Be5Sc (P6/mmm) / MS2 / calculated band gap: 0.00 eV